Calculated properties

Crystal; Symmetry; Case; Theory; Remark; Result
amorphous phase of In-Ga-Zn-O with 3:1:2 cation stoichiometry; -; "In atom (bonded to 5 O; 3.99 Å from the defect) at interstitial H (charge -1; as a hydroxyl; nearest metals In at 2.7 Å, In at 2.8 Å, In at 2.8 Å, Ga at 2.9 Å and Zn at 3.3 Å)"; r²SCAN; "not checked against measurements; a learned potential made the glass; it may ionize in a larger cell; metals trap two of the electrons, and in HSE06 such forms are almost never as stable as charge +1; without the cell's charged background, about 0.2 eV higher per unit of positive charge; with the core hole its sign may differ"; "ΔEB(In 1s, initial state) with respect to the pristine-film In average -0.41 eV; In 1s binding energy shift in the initial-state approximation, relative to the same atom without the defect -0.18 eV"
gas-phase reaction Al(CH3)Cl2 → AlCl + CH3Cl; -; -; r2SCAN-D4//PBE0-D3(BJ); not checked against measurements; enthalpy change for the reaction at 298 K 315.1 kJ mol⁻¹
Σ67 (337)[1-10] symmetric tilt grain boundary in rock-salt TiN; -; -; r²SCAN; not checked against measurements; "grain boundary energy per unit area 2.689 J m-2; interface excess volume per area 0.57 Å"
SiClN(C(CH3)(NCH3))(CH3)* → Me-amd* + SiCl* on the Si-terminated CoSi2(111) surface; -; Me-amd: N,N'-dimethylacetamidinate; RPBE//rev-vdW-DF2; not checked against measurements; energy of reaction with all species adsorbed separately 0.01 eV
clean Si(001)-(2×1) apart from the reaction site; -; "reaction SiHCl* → SiCl* + H* (decomposition of an adsorbed fragment; the group's H moves to a surface Si atom that is bonded to its site) bridging neighbouring atoms of two dimers in one row (Si and Si), surface cell area 2.36 nm²"; r2SCAN+rVV10; -; ZPE contribution to the activation energy -0.09 eV
single Ni atom on suspended pristine single-layer h-BN, 6% biaxial tension applied; -; -; rev-vdW-DF2 on r2SCAN+rVV10 geometries; not checked against measurements; trans-sheet penetration energy barrier measured from the as-landed position 2.24 eV
SiO2 on Si0.75Ge0.25(110) strained to the silicon lattice; -; Si dangling bond (backed by three Si, a centre of the Pb family) with added H near the interface, distance from interface 2 into the Si0.75Ge0.25: 0.8 Å; HSE; "one site in one model; a lower structure may be missing; this method missed its lab check"; "E_bind of H (isolated-atom reference, positive = stable against loss of the atom), same charge 0 with and without the atom 3.35 eV; Eb vs. free H atom (EF = EV of Si0.75Ge0.25, positive when bound) 3.35 eV; binding energy relative to an isolated H atom with the Fermi level at midgap of Si0.75Ge0.25 (positive = bound) 3.35 eV; H removal energy referenced to the free atom at EF = Ev + Eg of Si0.75Ge0.25 (positive if bound) 3.31 eV"
a-InGaO (In:Ga = 3:1); -; "In atom (bonded to 5 O; 3.77 Å from the defect) at an O vacancy holding two H (charge +2; as one H on metal and a hydroxyl; the missing O was bonded to 2 In and 2 Ga; nearest metals Ga at 2.0 Å, In at 2.2 Å, Ga at 2.2 Å, In at 2.7 Å and Ga at 3.4 Å)"; r²SCAN; "such values missed their lab check, which had only other elements; a learned potential made the glass; the sign means little, as η is near 1"; "¹¹⁵In C_Q 215 MHz; EFG tensor asymmetry 0.94"
wurtzite AlN with B on 2.08% of the cation sites; -; stress-free, one quasi-random Al47BN48 cell; r2SCAN+rVV10; -; "volume per cation 20.53 Å3; ratio of the c to the a lattice parameter 1.602; ⟨u⟩ 0.3816"
hydroxyl-covered α-Al2O3(0001) surface bearing 15.3 bridging OH groups nm⁻²; -; reaction O-H* + ZrCp(NMe2)3 → O-Zr(C5H5)(NMe2)2* + HNMe2 (first ligand exchange), surface cell area 1.37 nm²; transition-state theory on r2SCAN+rVV10; this method missed its lab check on barriers; "log₁₀ of the first-order rate constant for reaction from the adsorbed state, in s⁻¹, at 100 °C -0.6; log₁₀ of the first-order rate constant for reaction from the adsorbed state, in s⁻¹, at 200 °C 2.2; log₁₀ of the first-order rate constant for reaction from the adsorbed state, in s⁻¹, at 300 °C 4.1; log₁₀ of the first-order rate constant for reaction from the adsorbed state, in s⁻¹, at 400 °C 5.4"
gaseous Sn(C8H14NS2)2(Me)2 (C8H14NS2 has SMILES CN(C(=S)[S-])C1CCCCC1); -; from the crystal with space group Pnma, 4 formula units per primitive cell; rev-vdW-DF2; -; "permanent dipole moment 3.72 D; mean Sn-S bond length 2.569 Å; mean Sn-C bond length 2.153 Å"
gas-phase reaction PClBr2⁻ → PBr2 + Cl⁻; -; -; ωB97M-V//ωB97X-D3(BJ); not checked against measurements; ΔE_diss(0 K) 1.25 eV
amorphous InGaZnO4 of low density (5.24 g/cm³); -; "O atom (bonded to 2 In and 2 Zn; 3.88 Å from the defect) at interstitial H (charge -1; as a hydroxyl; nearest metals Zn at 2.7 Å, In at 2.7 Å, Ga at 3.0 Å, Ga at 3.1 Å and In at 3.2 Å)"; r²SCAN; "such values missed their lab check; a learned potential made the glass; metals trap two of the electrons, and in HSE06 such forms are almost never as stable as charge +1; includes a lasting rearrangement of the glass"; "C_Q(¹⁷O) -3.37 MHz; EFG tensor asymmetry 0.55"
bare C54-TiSi2(001); -; "tricarbonyl(trimethylenemethane)ruthenium adsorbed on a full inhibitor layer of bis(dimethylamino)dimethylsilane (bound by SiMe2(NMe2)2 → SiC4H12N* + C2H6N*; 1.3 per nm²), 1.57 nm² cell"; transition-state theory on rev-vdW-DF2//r2SCAN+rVV10; "not checked against measurements; the slab has a lower form; with estimated vibrations"; "Arrhenius activation energy of molecular desorption at 250 °C 0.86 eV; base-10 logarithm of the rate constant for desorption of the intact molecule in s⁻¹ at 150 °C 8.9; base-10 logarithm of the rate constant for desorption of the intact molecule in s⁻¹ at 250 °C 10.9; base-10 logarithm of the rate constant for desorption of the intact molecule in s⁻¹ at 350 °C 12.2"
Zn in place of one Si atom 4.5 Å below the Si-terminated hexagonal MoSi2(10-11) surface; -; -; r2SCAN+rVV10 on rescaled rev-vdW-DF2 geometries; the same calculation in rev-vdW-DF2 missed its lab check on pure metals; Zn-for-Si substitution energy vs. solid zinc and silicon 0.90 eV
gas-phase dissociative electron attachment e⁻ + WO(NMe2) → WO⁻ + NMe2; -; -; B2GP-PLYP-D3(BJ)//ωB97X-D3(BJ); not checked against measurements; thermochemical onset at 0 K 2.76 eV
the aqueous cleavage of the Ge-Si bond of Ge(SiH3)(OH)2-SiH3 (a cluster model of SiGe) by HCl; -; 3 further explicit waters, etchant at 1 mol/L, its parts already together, direct path with no adduct; ωB97M-V/SMD//B3LYP-D4; this method missed its lab check; "ΔGRC relative to isolated reactants (T = 25 °C) 6.1 kJ mol⁻¹; TS1 Gibbs energy minus the sum of the isolated reactant Gibbs energies (Ge-Cl formation, Ge-Si scission, T = 25 °C) 142.8 kJ mol⁻¹; G(intermediate) − G(separated reactants) at 25 °C (bond broken, new group on the center) 140.8 kJ mol⁻¹; ΔG(separated reactants → product complex) at 25 °C -30.6 kJ mol⁻¹"
amorphous Ga2O3 (a-Ga2O3); -; "O atom (bonded to 3 Ga; 2.84 Å from the defect) at an O vacancy (charge +2; the missing O was bonded to 3 Ga; nearest metals Ga at 2.1 Å, Ga at 2.1 Å, Ga at 2.3 Å, Ga at 2.7 Å and Ga at 3.1 Å)"; r²SCAN; "such values missed their lab check; a learned potential made the glass"; "C_Q(¹⁷O) 4.62 MHz; EFG tensor asymmetry 0.29"
clean Cu(111); -; "S atom (in OS; bonded to O, and to 2 Cu of the surface) of reacted SOCl2 (split into OS (on Cu) and 2 × Cl (on Cu)), θ = 1.14 nm⁻²"; r2SCAN+rVV10; other products may be lower; "interatomic distance between bonded S and O atoms 1.60 Å; S–Cu bond length to the surface 2.23 Å; height relative to the topmost heavy atom of the surface before adsorption 1.8 Å"
tetragonal polymorph of HfO2 (P42/nmc) with tin replacing 6.25% of the host cations; -; εxx = εyy = -2% referred to the polar phase's (111) plane, this phase's own lowest-energy orientation, one SQS realization, Hf30Sn2O64; LDA; "the same calculation in r2SCAN+rVV10 missed its lab check; the tetragonal cell is distorted, and is tetragonal only on average"; "orientationally averaged static dielectric constant, clamped cell 22.1; out-of-plane static permittivity at fixed strain, fourfold axis about 55° from the film normal 17.8; lowest principal low-frequency permittivity at constant strain, electronic plus ionic 16.3; intermediate principal clamped static permittivity ε^S 20.6; largest principal static dielectric constant at fixed strain 29.3"
Hf(MeCp)2Me(OMe) adsorbed on amorphous SiO2 with 2.1 OSiMe3 and 2.1 OH per nm²; -; molecular adsorbate, areal density 0.69 nm⁻²; HSE06-D3//r2SCAN+rVV10; "not checked against measurements; one small patch, and a learned potential made the glass; the surface is metastable, as it has a lower form"; electronic adsorption energy ΔE_ads, exothermic negative -1.17 eV
tBuNH2 adsorbed on bare anatase TiO2(101); -; molecular adsorbate, areal density 0.86 nm⁻²; rev-vdW-DF2//r2SCAN+rVV10; -; electronic adsorption energy ΔE_ads, exothermic negative -1.40 eV
initially bare wurtzite ZnO(10-10), after adsorbing 1.5 HF per nm²; -; 1.34 nm² cell; r2SCAN+rVV10; -; "E_HOMO of the slab (vs. vacuum level) -6.52 eV; lowest empty electronic level of the slab, measured from vacuum -5.21 eV"
gaseous Os(OH)4; -; name: tetrahydroxoosmium; ωB97X-D3(BJ); a ground state's spin is unsure; "stockholder (Hirshfeld) charge on Os 0.51 e; Hirshfeld charge of the least positive hydroxo (OH) ligand -0.18 e; maximum Hirshfeld group charge q(OH) of an individual hydroxo ligand -0.07 e; integrated spin density on the Os atom (Hirshfeld partitioning) 1.50; lowest Hirshfeld spin population among the hydroxide ligands 0.04; max. Hirshfeld spin on one OH ligand 0.21"
the gas-phase dissociative electron attachment e⁻ + TaF4Cl → TaF3Cl⁻ + F; -; -; PBE0-D3(BJ)//ωB97X-D3(BJ); not checked against measurements; thermochemical onset at 0 K 4.00 eV
single-layer SnS with the SnS structure; -; -4% in-plane biaxial strain, relaxed starting from a polar phase; HSE06 on r2SCAN+rVV10 geometries; not checked against measurements; theoretical E_gap 1.87 eV
the gas-phase reaction TaCl → Ta + Cl; -; -; PBE0-D3(BJ); "spin-orbit coupling is treated only roughly; a ground state's spin is unsure"; "Ta-Cl bond length to the leaving ligand in the reactant 2.248 Å; Σ(Wiberg-Mayer bond orders) to the leaving ligand 1.18; relaxed force constant of the bond that breaks 271 N/m; net Bader charge on the leaving group in the reactant -0.60 e; electronic dissociation energy with fragments kept at their geometries in the reactant 428 kJ mol⁻¹"
O/Pt(111) with 1.2 O atoms nm⁻² adsorbed on the originally clean surface; -; reaction 1/2 O2(g) → O(surface), surface unit cell of 0.80 nm²; r2SCAN+rVV10; "this method missed its lab check; r2SCAN+rVV10's magnetism here may be an artefact"; average reaction energy from zero to this coverage -1.34 eV
Lu2Ni3Si5; #72; r²SCAN meta-GGA geometry, axes labelled b, a, c from longest to shortest; GGA-PBEsol; -; "product of bulk resistivity and electron mean free path for current along a, with constant mean free path 32.7 ×10⁻¹⁶ Ω m²; product of bulk resistivity and electron mean free path for current along b, with constant mean free path 21.7 ×10⁻¹⁶ Ω m²; (ρ₀λ)_c, constant mean free path 19.9 ×10⁻¹⁶ Ω m²; ρλ product (constant mean free path, from the direction-averaged conductivity) 23.6 ×10⁻¹⁶ Ω m²"
a-Si3N4 surface bearing 4.3 NH2 groups and 4.3 NH groups per nm²; -; reaction NH2* + aniline → NHPh* + NH3, at a gas pressure of 10 Pa, in a 1.16 nm² simulation cell; transition-state theory on HSE06-D3(BJ)//r2SCAN+rVV10; "r2SCAN+rVV10 missed its lab check on sticking probabilities; its edge-sharing tetrahedra may be unusually reactive; one patch of a glass that a learned potential made; the adsorbed and transition states count from slightly different forms of the surface; the slab has a lower form; with estimated vibrations"; "Arrhenius activation energy for reaction from the adsorbed state (250 °C) 1.77 eV; log10 k_fwd (k_fwd in s⁻¹, adsorbed reactant) at 250 °C -5.5"
CCHCHC* → CHCHC* + C* on Ru(0001); -; -; RPBE//rev-vdW-DF2; not checked against measurements; energy of reaction with all species adsorbed separately 0.34 eV
aqueous acidic Si–N hydrolysis in a silicon nitride cluster model (ring SiF2NH(SiH2NH)2, site SiF2-NH, acid H3O⁺); -; microsolvated by 3 extra waters, 1 mol/L etchant, associative route; ωB97M-V/SMD//B3LYP-D4; this method missed its lab check; "ΔGRC relative to isolated reactants (T = 25 °C) 41.5 kJ mol⁻¹; activation free energy from the separated reactants to the first transition state (Si–O bond formation) at 25 °C 57.6 kJ mol⁻¹; free energy of intermediate 1 (adduct) at 25 °C with respect to the separated reactants 44.6 kJ mol⁻¹; Gibbs free energy change from the separated reactants to the second intermediate, an adduct, at 25 °C 47.5 kJ mol⁻¹; Gibbs free energy change at 25 °C from the separated reactants to the third transition state (2 H transfers) 58.4 kJ mol⁻¹; Gibbs energy ΔG at 25 °C of the third intermediate (an adduct) referenced to infinitely separated reactants 19.3 kJ mol⁻¹"